DFT results

[TiO(C₆H₄NO₂)(OH)₃]2− in water, distorted octahedral, singlet, ligand bound by 1 carboxyl O and 1 ring N; ligand, in any protonation state: picolinate; B3LYP-D4/C-PCM with no outer waters; bond length d(Ti–N) to the ligand's ring donor atom 2.364 Å; bond length r(Ti–O) to the ligand's carboxyl group 2.477 Å; Ti–oxo bond length 1.686 Å; min. bond length (Ti-OH) 1.960 Å; maximum Ti–O bond length to a hydroxide ligand 1.975 Å